Relaxed structures from a DFT study of Sr on La's site next to a vacancy of O in LaAlO3 (R-3c)

They can include metastable forms, forms that only their symmetry keeps from distorting, and reference structures, such as a clean host or a free molecule. Many lattices were held, and may come from another functional. Learned potentials proposed many of the starting structures, and made any amorphous part.

A supercell with the defect (32 Al, 31 La, 95 O and 1 Sr atoms, charge +1), relaxed in r2SCAN:
159
Lattice="0 0 -13.1112 0 -12.3987 4.3704 -10.7376 6.1994 4.3704" pbc="T T T"
O -1.432 -0.593 -12
O -1.247 -2.245 -9.893
La -2.67 -4.666 -9.795
O -0.131 -4.689 -9.781
O -2.814 -0.051 -9.772
La -5.38 0.005 -9.826
Al 0 -3.104 -8.736
Al -2.69 1.539 -8.737
O -2.557 -6.165 -7.701
O -5.224 -1.511 -7.721
O -7.938 3.143 -7.711
La -2.687 -10.839 -7.642
O -1.433 -8.613 -7.611
O -4.111 -3.965 -7.602
O -6.799 -3.692 -7.627
O -1.434 -3.717 -7.649
La -2.689 -1.543 -7.649
O -6.787 0.696 -7.591
O -1.449 0.667 -7.577
O -9.442 0.93 -7.595
O -4.121 0.937 -7.649
La -10.674 3.106 -7.569
La -5.366 3.094 -7.648
O -9.488 5.336 -7.595
Al -2.681 -4.653 -6.56
Al -5.358 -0.001 -6.56
O -1.248 -10.24 -5.464
O -3.945 -9.999 -5.521
La -2.673 -7.774 -5.467
O -3.929 -5.586 -5.459
O -6.623 -5.35 -5.513
O -1.243 -5.331 -5.516
La -10.736 -3.089 -5.466
La -5.376 -3.1 -5.471
O -6.615 -0.94 -5.463
O -9.305 -0.695 -5.499
O -3.918 -0.689 -5.526
La -8.038 1.528 -5.459
O -9.305 3.71 -5.467
O -5.486 -7.79 -5.408
O -0.115 -7.789 -5.428
La -8.013 -7.748 -5.446
O -8.19 -3.159 -5.397
O -2.802 -3.143 -5.404
O -1.221 -0.969 -5.413
O -5.475 1.516 -5.405
Al -5.371 -6.205 -4.372
Al -8.056 -1.56 -4.364
Al -2.691 -1.562 -4.358
Al -0.009 -6.208 -4.349
La -2.722 -4.701 -3.358
O -2.579 -9.274 -3.335
La -0.005 -9.281 -3.272
O -1.454 -6.857 -3.332
O -6.801 -6.819 -3.278
O -10.602 -4.612 -3.341
La -8.058 -4.643 -3.278
O -5.246 -4.614 -3.331
O -9.489 -2.164 -3.278
O -4.14 -2.156 -3.297
La -10.733 -0.008 -3.278
O -7.932 0.033 -3.316
La -5.377 0.007 -3.285
O -2.56 0.021 -3.322
O -6.794 2.483 -3.267
O -10.618 4.677 -3.324
O -4.123 -7.054 -3.215
O -6.812 -2.425 -3.216
O -9.49 2.231 -3.226
O -4.103 2.245 -3.235
O -1.477 -2.502 -3.109
Al -8.048 -7.75 -2.184
Al -2.662 -7.742 -2.19
Al -10.728 -3.103 -2.192
Al -5.352 -3.1 -2.193
Al -8.053 1.553 -2.175
Al -10.731 6.195 -2.184
O -9.276 -3.787 -1.16
O -3.792 -3.779 -1.19
La -2.684 -10.837 -1.1
O -3.934 -8.637 -1.086
O -1.282 -8.487 -1.142
O -6.618 -8.444 -1.148
La -10.734 -6.194 -1.085
La -5.39 -6.234 -1.109
O -2.738 -6.144 -1.071
O -6.561 -4.048 -1.067
La -8.064 -1.547 -1.09
La -2.721 -1.488 -1.093
O -9.32 0.649 -1.061
O -3.951 0.644 -1.093
O -6.629 0.852 -1.133
La -10.731 3.079 -1.132
La -5.362 3.087 -1.093
O -0.116 -10.897 -1.035
O -8.162 -6.239 -1.043
O -0.2 -1.706 -0.996
O -5.469 -1.598 -1.04
O -8.184 3.061 -1.036
Al -5.363 -9.293 0.005
Al 0 -9.285 -0.007
Al -8.051 -4.656 0.004
Al -5.372 -0.002 0.001
Al -0.009 -0.015 0.007
Al -2.83 -4.708 0.108
O -2.463 -3.072 0.924
O -5.237 -7.707 1.035
O -7.929 -3.069 1.041
O -5.262 1.575 1.049
La -0.004 -12.328 1.069
O -1.422 -9.938 1.097
La -2.656 -7.775 1.083
La -8.052 -7.749 1.098
O -1.407 -5.435 1.06
O -9.51 -5.258 1.071
O -4.176 -5.252 1.121
La -5.429 -3.061 1.116
O -9.463 -0.868 1.108
O -4.108 -0.873 1.135
O -6.79 -0.638 1.087
La -8.046 1.512 1.101
O -10.698 1.601 1.125
O -6.814 3.781 1.149
O -9.47 4.09 1.064
O -6.83 -5.53 1.164
Al -10.614 3.196 2.077
Al -2.682 -10.848 2.183
Al -5.386 -6.212 2.199
Al -2.671 -1.55 2.173
Al -8.066 -1.543 2.191
Al -5.378 3.097 2.179
O -1.251 -11.562 3.224
O -1.271 -7.103 3.247
O -9.277 -6.874 3.202
O -3.929 -6.881 3.221
O -3.92 -2.527 3.227
O -6.613 -2.249 3.219
O -2.792 -9.332 3.317
O -6.603 -7.163 3.277
La -8.055 -4.647 3.278
O -9.304 -2.484 3.278
Sr -10.697 -0.071 3.278
O -8.116 -0.034 3.327
O -6.66 2.188 3.27
O -9.417 2.398 3.255
O -5.515 -4.703 3.353
Al -8.035 -7.741 4.356
Al -2.688 -7.749 4.36
Al -5.369 -3.108 4.368
Al -8.071 1.534 4.375
O -7.903 -6.149 5.392
O -10.624 -1.539 5.448
O -4.123 -8.374 5.451
La -5.37 -6.201 5.458
O -9.485 -3.968 5.513
La -8.066 -1.537 5.457
Al -10.726 0.003 6.534
Al -8.05 -4.655 6.551
O -9.321 -5.642 7.622
